Computed values

compound & space group & case & method & remark & energy per atom referenced to the C2/m-ordered phase with 56% unlike pairs [meV/atom] \\
\hline
Ga3PAs2 & C2/m & C2/m order with 50% unlike pairs & PET-OMat-S (machine-learned potential) & doubtful & -1.616 \\